HSE06 hybrid DFT run on weberite-type La3TaO7 (space group Cmcm), +0.5% uniaxial strain along [100] finished: theoretical smallest direct gap = 5.125 eV; vs observed: unstrained La3TaO7 (orthorhombic weberite, Cmcm): band gap = 4.6 eV
HSE06+D3(BJ) run on SbI3Br2Cl6 (space group P-1), pressure: 6 GPa finished: V/N = 25 Å³ per atom
GGA-PBEsol run on Sr2IrPtIn4 (space group Amm2) finished: Debye temperature from elastic wave velocities = 213.7 K
PET-OMat-S (machine-learned potential) run on cubic trivanadium silicide (remark: without LO-TO splitting) finished: ω_max(Γ) = 337 cm^-1
GGA-PBEsol run on Cs2O8IBr (space group I-4m2) finished: electron effective mass m* = 0.76 m_0
PET-OMat-S (machine-learned potential) run on Zr2SeS (space group Imma) finished: E_form = -1.3 eV atom⁻¹
HSE06 hybrid DFT run on TaFeNi2 (space group I4/mmm) finished: DOS within ~0.4 eV of EF = 0.394 states/eV per atom, spin polarization near EF = 1.33 %, highest spin magnetic moment among all atomic sites = 2.940 Bohr magnetons
SOGGA run on Co2GaAl (space group Fm-3m) (remark: without LO-TO splitting) finished: ω_max(Γ) = 351 cm^-1
r2SCAN+SOC run on MgY2Co2 (space group Immm), pressure: 1.5 GPa finished: V/N = 19 Å³ per atom
Stillinger-Weber (force field) run on CdHgS2 (space group P3m1), 2 + 2 superlattice finished: V/N = 25 Å³ per atom
MACE-MPA-0 (machine-learned potential) run on Cs2TlIrCl6 (space group Fm-3m) finished: compression modulus = 21 GPa
PET-OMat-S (machine-learned potential) run on WTi2C2Si (space group P63/mmc) finished: V/N = 12 Å³ per atom
HISS+SOC run on YInSc2Te2 (space group P4mm), +0.8% biaxial strain in the (001) plane finished: theoretical electronic band gap = 0.0 eV
DFT-LDA run on Ca3CdO4 (space group Pm-3m) (remark: doubtful: it includes the strain energy of another functional's geometry) finished: E_form = -2.8 eV atom⁻¹
WC run on La4Ga3Si5 (space group Cm) finished: DOS within ~0.4 eV of EF = 0.453 states/eV per atom
PBEsol+DMFT run on Hf2ZrVZn2Ga2 (space group C222) finished: theoretical electronic band gap = 0.0 eV
rVV10 run on N2S3O (space group Cc), pressure: 8 GPa finished: lowest ω_opt(Γ) (< 0 if imaginary) = 84.24 cm^-1
GGA-PBEsol run on WZrSi2 (space group P21/m) finished: Debye temperature from elastic wave velocities = 450.9 K
r2SCAN meta-GGA run on Mg3Cu2In (space group P4/mmm) finished: V/N = 18 Å³ per atom
DFT-LDA run on Be3HgTe4 (space group P-43m), (110) in-plane biaxial strain of -1.5% finished: lowest ω_opt(Γ) (< 0 if imaginary) = 51.38 cm^-1
r2SCAN meta-GGA run on Rb2Sb2STe2Se (space group P1) finished: E_form = -0.7 eV atom⁻¹
HISS run on WReS3Te (space group P3m1) finished: theoretical electronic band gap = 0.0 eV
r2SCAN+SOC run on HfTi3Cu2 (space group P4mm) finished: theoretical electronic band gap = 0.0 eV
r2SCAN+D4 run on Zn3GaAlS6 (space group R3m) (remark: doubtful: the gap is so narrow that the bands may be crossed or inverted) finished: theoretical smallest direct gap = 0.017 eV
GGA-PBEsol run on Ba5Te3SSe (space group Cm) finished: mh* (harmonic average over directions) = 0.428 m_0, Hill-averaged shear modulus GH = 19.93 GPa, polycrystalline Young's modulus (Hill) = 50.33 GPa, VRH Poisson's ratio = 0.263, aggregate compressional wave velocity VP = 3.477 km/s
LAK run on Si4C3Ge (space group Pmm2) finished: DOS within ~0.2 eV of EF = 0.092 states/eV per atom
DFT-LDA run on Sc2ZnIn (space group P4/mmm), +2.25% shear strain between [100] and [001] finished: theoretical electronic band gap = 0.0 eV
N12 run on stannite-type copper manganese tin selenide, (001) in-plane biaxial strain of -1% finished: theoretical electronic band gap = 0.0 eV; vs observed: unstrained Cu2MnSnSe4 (kesterite, I-4): band gap = 0.88 eV (direct)
GGA-PBEsol run on CuZn2Al (space group Pmm2) finished: V/N = 13 Å³ per atom
GGA-PBEsol run on Ba2AlTaO6 (space group P4/mmm) (remark: doubtful) finished: mh* (harmonic average over directions) = 1.396 m_0
DFT-LDA run on Cs2PbBr4 (space group C2/m), (010) in-plane biaxial strain of -2% finished: theoretical electronic band gap = 2.5 eV
PET-OMAD-S (machine-learned potential) run on SrMg2InGe (space group I4mm) finished: E_form = -0.4 eV atom⁻¹